- monoclinic Pb3Si5 (space group No. 8): DFT-PBEsol bulk modulus 54 GPa
- tetragonal NiFe2Mn (space group No. 139): DFT-PBEsol (remark: doubtful) bulk modulus 196 GPa
- rhombohedral ScCsSeTe (space group No. 160): DFT-PBEsol bulk modulus 37 GPa
- rhombohedral Sn4PbS5 (space group No. 166): DFT-PBEsol bulk modulus 61 GPa
- tetragonal SnCa8GeP2 (space group No. 139): hybrid DFT (HSE06) bulk modulus 40 GPa
- GeSi5C5Sn (space group P3m1): DFT-PBEsol bulk modulus 164 GPa
- trigonal AlGa3As2Sb2 (space group No. 156): DFT (LDA) bulk modulus 63 GPa
- rhombohedral AuSr2As (space group No. 166): MACE-MPA-0 (machine-learned potential) bulk modulus 31 GPa
- monoclinic Sn2Si3Ge3 (space group No. 6): DFT (LDA) bulk modulus 70 GPa
- In2AlP2As (space group I-4m2): GFN1-xTB (tight binding) bulk modulus 66 GPa
- monoclinic Sn3CuSr2 (space group No. 8): hybrid DFT (HSE06) bulk modulus 40 GPa
- orthorhombic W3Nb (space group No. 71): SevenNet-0 (machine-learned potential) bulk modulus 296 GPa
- tetragonal BiCa4Te2Br (space group No. 139): BEEF-vdW bulk modulus 31 GPa
- orthorhombic NaCs5H4F2 (space group No. 65): DFT-PBEsol bulk modulus 11 GPa
- rhombohedral Cd5SSe4 (space group No. 160): PET-OMAD-S (machine-learned potential) bulk modulus 53 GPa
- tetragonal ErNaO2 (space group No. 141): SevenNet-l3i5 (machine-learned potential) bulk modulus 103 GPa